DFT results

## bare Rh(111) surface, ordered monolayer of the carboxylic acid C13H23F3O2 (R-COOH → RCOO* + ½ H2, R = 12,12,12-trifluorododecyl)
BEEF-vdW on rev-vdW-DF2 geometries results
remark: this kind of calculation missed its lab check
coverage Γ of lowest E per molecule (tested at 3.22, 4.02 and 4.6): 4.02 molecules/nm²

## Si(111), with one H on each top Si atom, ordered monolayer of the alkene C8H7F9 (Si-H* + R-CH=CH2 → Si-CH2CH2R*, R = 1H,1H,2H,2H-perfluorohexyl)
BEEF-vdW on rev-vdW-DF2 geometries results
remark: this kind of calculation missed its lab check
coverage Γ of lowest E per molecule (tested at 2.23, 2.61 and 3.13): 2.23 molecules/nm²